DFT results

According to DFT (PBE), niobium pentoxide (Pmmn, #59) (biaxial ε$_{∥}$ = -1.2%, (001) plane) has a mean in-plane stress, positive in tension of -4.692 GPa.
At the MACE-MPA-0 (machine-learned potential) level, Ce1 K1 O4 Ti1 (P4/nmm, #129) shows an elastic constant C44 of 35.54 GPa, a Poisson's ratio (Hill average) of 0.280, a longitudinal speed of sound in a polycrystal of 5.465 km/s, a transverse speed of sound in a polycrystal of 3.020 km/s and an elastic Debye temperature of 410.8 K.